amorphous WO3 with 4.1 OH per nm² (a model of tungsten's native oxide), carrying the product of Mo(C6H6)2 → Mo(C6H6)* + C6H6, reaction Mo(C6H6)* + H2 → Mo(H2)* + C6H6, 1.46 nm² cell by r2SCAN+rVV10 (remark: not checked against measurements; one patch of a glass that a learned potential made; the precursor's own reaction is doubtful; the reference surface relaxed to a lower form) → overall energy change of reaction from isolated reactants to isolated products 1.26 eV
methylated a-SiO2 slab modeling SiOCH, bearing 2.8 Si-CH3 groups and 1.4 OH groups per nm², reaction O-H* + Si(NCO)4 → O-Si(NCO)3* + HNCO, 1.45 nm² supercell by r2SCAN+rVV10 (remark: not checked against measurements; one patch of a glass that a learned potential made; the slab may have a lower form) → reaction energy with the products still adsorbed, referenced to the separated reactants -1.19 eV, overall energy change of reaction from isolated reactants to isolated products -0.72 eV, ΔEr for non-interacting reactants going to non-interacting products, with the surface annealed -0.85 eV, energy of desorption of the volatile product 0.47 eV
amorphous Al2O3 with 7.2 OH per nm², reaction [C8H18O3P]H* + MoCl5 → [C8H18O3P]MoCl4* + HCl at a full inhibitor layer of octylphosphonic acid (bound by OctPO3H2 → OctPO3H2*; 4.5 per nm²), 1.11 nm² cell by r2SCAN+rVV10 (remark: not checked against measurements; a chelated product may be lower; one patch of a glass that a learned potential made; the reference layer relaxed to a lower form; the slab has a lower form) → overall energy change of reaction from isolated reactants to isolated products 1.71 eV
clean W(110), reaction Hf(NMe2)4 → C8H23HfN4* + H* (by C-H scission; Hf(NMe2)4 = tetrakis(dimethylamido)hafnium) at a full inhibitor layer of phenol (bound by phenol → C6H5O* + ½ H2; 2.7 per nm²), less one molecule per cell,, 1.48 nm² supercell by rev-vdW-DF2//r2SCAN+rVV10 (remark: not checked against measurements) → reaction energy with the products still adsorbed, referenced to the separated reactants -1.21 eV
2×1-reconstructed Ge(100) with both atoms of each dimer terminated by one H apiece, reaction PCl3 → PCl2* + Cl*, 1.28 nm² supercell by optB88-vdW//r2SCAN+rVV10 (remark: not checked against measurements; other bonds change too) → reaction energy with the products still adsorbed, referenced to the separated reactants -0.52 eV
amorphous Si3N4 with 4.3 NH2 and 4.3 NH per nm², reaction Si(NCO)4 → SiC4N4O4* (in which the surface's Si-N bond parts), 1.16 nm² cell by r2SCAN+rVV10 (remark: not checked against measurements; its edge-sharing tetrahedra may be unusually reactive; one patch of a glass that a learned potential made; the reference surface relaxed to a lower form; the slab has a lower form; the surface rearranged as it relaxed) → reaction energy with the products still adsorbed, referenced to the separated reactants -1.91 eV
clean Ru(0001), reaction Ru(acac)2(CO)2 → Ru(acac)2(CO)* + CO* (Ru(acac)2(CO)2 = bis(acetylacetonato)dicarbonylruthenium) at a full inhibitor layer of acetic acid (bound by AcOH → C2H3O2* + ½ H2; 7.6 per nm²), less one molecule per cell,, 1.57 nm² supercell by optB88-vdW//r2SCAN+rVV10 (remark: not checked against measurements; the inhibitors move aside, over an unknown barrier) → reaction energy with the products still adsorbed, referenced to the separated reactants 0.72 eV
non-crystalline HfO2 with 6.7 surface OH groups per square nanometer, reaction [C6H5FN]* + HfCl4 → Cl* + [C6H5FN]HfCl3 at a full inhibitor layer of FC6H4NH2 (bound by FC6H4NH2 + OH* → C6H5NF* + H2O; 3.3 per nm²), less one molecule per cell,, 1.19 nm² supercell by HSE06-D3(BJ)//r2SCAN+rVV10 (remark: not checked against measurements; one patch of a glass that a learned potential made) → overall energy change of reaction from isolated reactants to isolated products -0.03 eV
bare Mo(110), reaction MoCl5 → MoCl4* + Cl* at a full inhibitor layer of butyltrihydroxysilane (bound by Si(nBu)(OH)3 → SiC4H11O3* + ½ H2; 5.2 per nm²), 1.54 nm² cell by rev-vdW-DF2//r2SCAN+rVV10 (remark: not checked against measurements; includes a rearrangement of the surface; other bonds change too; the inhibitors move aside, over an unknown barrier; the reference layer relaxed to a lower form) → reaction energy with the products still adsorbed, referenced to the separated reactants 0.63 eV
clean Cu(100), reaction C5H14NSi* → CH2* + C4H12NSi* at a full inhibitor layer of (dimethylamino)trimethylsilane (bound by SiMe3(NMe2) → SiC5H14N* + ½ H2; 2.0 per nm²), 1.01 nm² supercell by rev-vdW-DF2//r2SCAN+rVV10 (remark: r2SCAN+rVV10 missed its lab check on layers' densities and losses; the products may lie far above their lowest places) → reaction energy with products adsorbed 1.00 eV
bare TiN(100), reaction Mo(CO)6 → Mo(CO)5* + CO* at a full inhibitor layer of iodoethane (bound by EtI → C2H5* + I*; 1.7 per nm²), less one molecule per cell,, 1.78 nm² cell by optB88-vdW//r2SCAN+rVV10 (remark: not checked against measurements; its electronic state is in doubt) → reaction energy with the products still adsorbed, referenced to the separated reactants -1.12 eV
Si(100)-(2×1):NH2,H (one pair per dimer, NH2 confined to one side of the dimer row), reaction Ru(tmm)(CO)3 → Ru(tmm)(CO)2* + CO (Ru(tmm)(CO)3 = tricarbonyl(trimethylenemethane)ruthenium) at a full inhibitor layer of butanethiol (bound by BuSH + NH2* → C4H9S* + NH3; 3.4 per nm²), less one molecule per cell,, 1.18 nm² supercell by HSE06-D3(BJ)//r2SCAN+rVV10 (remark: not checked against measurements) → reaction energy with the products still adsorbed, referenced to the separated reactants 0.97 eV
hydroxylated monoclinic ZrO2(-111), with 4.5 bridging OH per nm², carrying the product of O-H* + Ru(dmpd)2 → O-Ru(dmpd)* + Hdmpd, reaction Ru(dmpd)* + H2 → RuH* + Hdmpd, 1.33 nm² supercell by HSE06-D3(BJ)//r2SCAN+rVV10 (remark: not checked against measurements; a structure isn't fully relaxed; the precursor's own reaction is doubtful) → overall energy change of reaction from isolated reactants to isolated products 3.14 eV, energy of desorption of the volatile product 3.09 eV
pristine NiAl(110), reaction Hf(OtBu)4 → C16H35HfO4* + H* (by C-H scission; Hf(OtBu)4 = tetrakis(tert-butoxo)hafnium), 0.92 nm² supercell by optB88-vdW//r2SCAN+rVV10 (remark: not checked against measurements) → reaction energy with the products still adsorbed, referenced to the separated reactants -1.27 eV
Mo native oxide, modeled as a-MoO3 with 4.1 OH/nm², reaction C2H3O2* + H2O → AcOH + OH* at a full inhibitor layer of acetic acid (bound by AcOH + OH* → C2H3O2* + H2O; 4.1 per nm²), 1.46 nm² supercell by ωB97M-V//r2SCAN+rVV10 (remark: r2SCAN+rVV10 missed its lab check on layers' densities and losses; one patch of a glass that a learned potential made) → overall energy change of reaction from isolated reactants to isolated products -0.20 eV
wurtzite CoO(0001) with 5.7 bridging OH per nm² (a model of native cobalt oxide), reaction O-[C6H11]* + HfCl4 → O-HfCl3* + [C6H11]Cl* at a full inhibitor layer of 3-hexyne (bound by hexyne + H* → C6H11*; 2.8 per nm²), less one molecule per cell,, 1.40 nm² supercell by HSE06-D3(BJ)//r2SCAN+rVV10 (remark: not checked against measurements; other bonds change too) → reaction energy with the products still adsorbed, referenced to the separated reactants -1.72 eV
bare Pt(111), reaction C5H7O2* + H2 → Hacac + H* at a full inhibitor layer of acetylacetone (enol) (bound by Hacac → C5H7O2* + ½ H2; 2.4 per nm²), 1.67 nm² cell by RPBE//r2SCAN+rVV10 (remark: r2SCAN+rVV10 missed its lab check on layers' densities and losses) → reaction energy with the products still adsorbed, referenced to the separated reactants -0.31 eV, overall energy change of reaction from isolated reactants to isolated products -1.39 eV, energy of desorption of the volatile product -1.08 eV
amorphous Ta2O5 with 4.7 OH per nm², carrying the product of O-H* + Mo(PhEt)2 → O-Mo(PhEt)(PhEt·H)*, reaction Mo(PhEt)(PhEt·H)* + H2 → MoH(PhEt)(PhEt·H)* + H* (with that H on an atom that held the fragment), 1.27 nm² cell by rev-vdW-DF2//r2SCAN+rVV10 (remark: not checked against measurements; one patch of a glass that a learned potential made; the precursor's own reaction is doubtful; the reference surface isn't in its lowest form; the slab has a lower form; the surface rearranged as it relaxed) → reaction energy with the products still adsorbed, referenced to the separated reactants 1.02 eV
Si0.5Ge0.5(100)-(2×1), with one H on each dimer atom, reaction PH2(tBu) → PH2* + tBu* (opening one of the surface's Si-Ge bonds; PH2(tBu) = (tert-butyl)phosphine), 1.22 nm² cell by optB88-vdW//r2SCAN+rVV10 (remark: not checked against measurements; one random arrangement of the alloy) → reaction energy before product desorption, relative to the separated reactants, with the surface annealed -0.33 eV
wurtzite-phase ZnO(0001) hydroxylated to a coverage of 5.6 bridge-bonded OH per nm², reaction Ru(tmm)(CO)3 → RuC7H6O3* (in which the surface's O-H bond parts; Ru(tmm)(CO)3 = tricarbonyl(trimethylenemethane)ruthenium) at a full inhibitor layer of (dimethylamino)trimethylsilane (bound by SiMe3(NMe2) + H* → SiC3H9* + C2H7N; 2.8 per nm²), less one molecule per cell,, 1.44 nm² supercell by HSE06-D3(BJ)//r2SCAN+rVV10 (remark: not checked against measurements; other bonds change too; the polar slab has an unscreened field) → reaction energy with the products still adsorbed, referenced to the separated reactants -1.21 eV
bare TiSi2 (C54) (001), reaction Hf(NMe2)4 → C8H23HfN4* + H* (by C-H scission; Hf(NMe2)4 = tetrakis(dimethylamido)hafnium) at a full inhibitor layer of ethanol (bound by EtOH → C2H5O* + H*; 5.1 per nm²), less one molecule per cell,, 1.57 nm² supercell by r2SCAN+rVV10 (remark: not checked against measurements; a product has no bond to the surface, and might desorb; the inhibitors move aside, over an unknown barrier; the slab has a lower form) → reaction energy with the products still adsorbed, referenced to the separated reactants 0.93 eV
disordered RuO2 layer on Ru(0001), with 3.8 OH per nm² (a model of ruthenium's native oxide), reaction O-H* + Ru(acac)3 → O-Ru(acac)2* + Hacac (Ru(acac)3 = tris(acetylacetonato)ruthenium), 1.57 nm² supercell by rev-vdW-DF2//r2SCAN+rVV10 (remark: not checked against measurements; its electronic state is in doubt; one patch of a glass that a learned potential made) → reaction energy with the products still adsorbed, referenced to the separated reactants -1.14 eV, overall energy change of reaction from isolated reactants to isolated products 0.07 eV, ΔEr for non-interacting reactants going to non-interacting products, with the surface annealed -0.98 eV, energy of desorption of the volatile product 1.21 eV
clean Co(0001), reaction Ru(acac)2(CO)2 → Ru(acac)2(CO)* + CO* (Ru(acac)2(CO)2 = bis(acetylacetonato)dicarbonylruthenium), 1.47 nm² supercell by rev-vdW-DF2//r2SCAN+rVV10 (remark: not checked against measurements) → reaction energy with the products still adsorbed, referenced to the separated reactants -2.77 eV
clean Rh(111), reaction [C6H6N]* + Ru(tmm)(CO)3 → [C6H6N]Ru(tmm)(CO)2* + CO (Ru(tmm)(CO)3 = tricarbonyl(trimethylenemethane)ruthenium) at a full inhibitor layer of aniline (bound by aniline → C6H6N* + ½ H2; 3.0 per nm²), 0.99 nm² supercell by r2SCAN+rVV10 (remark: not checked against measurements; r2SCAN+rVV10's magnetism here may be an artefact) → reaction energy with the products still adsorbed, referenced to the separated reactants 0.37 eV, overall energy change of reaction from isolated reactants to isolated products 0.74 eV